DFT results

We ran HSE on the vacancy-P pair (VSi–PC) in 4H-SiC (on the hexagonal site of Si and the quasi-cubic site of C, magnetic moment 0 μB at charge -1 and 1 μB at charge -2, metastable configuration at charge -2) (remark: the same atoms are lower as another defect; such values missed their lab check) and found that its FWHM at 0 K of the luminescence from hole capture by a centre of charge -2 is 0.35 eV.